Computed values

tetragonal zinc orthotitanate, neutral titanium vacancy (VTi); DFT (r2SCAN); total magnetic moment difference (cell with one vacancy minus perfect cell): 2 Bohr magnetons
Pd₂HfGa in No. 225, neutral hafnium vacancy (VHf); DFT (r2SCAN); total magnetic moment difference (cell with one vacancy minus perfect cell): 0.00 Bohr magnetons